Simulation summary

Ba3Sr5Ge16 [Pm] by PBEsol -> conduction-band effective mass 0.25 m_e
ordered SiS₀.₅Te₁.₅ [#8] by rVV10 -> average volume per atom 32.9 Å3/atom
Ti₂Ir₃RhSn₂ [#21] by PET-MAD-S 1.6 (machine-learned potential) -> bulk modulus B0 205 GPa
RbCdBiI6 [P312], at 4.5 GPa by HSE06 -> computed Eg 3.28 eV